Q: What does hybrid DFT (HSE06) give for a near-interface V_As–H defect at Al2O3 on the cation-terminated In0.5Ga0.5As(001) surface (7.9 Å into In0.5Ga0.5As from interface 1 (cation-terminated top (001) face of In0.5Ga0.5As, in contact with Al2O3)) (remark: one site in one model; this method missed its lab check)?
A: The transition level above valence band of In0.5Ga0.5As (+2/0) is 0.13 eV.